DFT results

Li8NbO6 (P-1) by r²SCAN shifted to the HSE06 gap => computed E_onset − Eg 0.10 eV, direct absorption edge (α = 10 μm⁻¹) 6.08 eV, absorption coefficient at 589 nm from direct transitions 3.1 per μm, maximum theoretical PV efficiency for a 0.5-micrometer-thick absorber (direct absorption only) 13.2 %
ordered Cd0.5Zn0.5Te (Cm) by r²SCAN+rVV10 => hole effective mass along the b axis 0.30 m_0, effective mass of holes at 27° to the ab-plane normal 0.59 m_0, hole effective mass at 27 degrees from the crystallographic a direction 1.1 m_0
Sr3PtP2 (Pnma) by r²SCAN+rVV10 => effective electron mass in the b direction 0.65 m_0, electron effective mass me* along the c direction 0.71 m_0, effective electron mass in the a direction 2.4 m_0
DyFeGe2O7 (C2/m) by r²SCAN+U shifted to the HSE06 gap => static refractive index n(0) 1.88, optical dielectric constant 3.55, refractive index n (λ = 589 nm) 1.92, birefringence in the long-wavelength limit 0.050, optical birefringence at 589 nm 0.056, Abbe value 31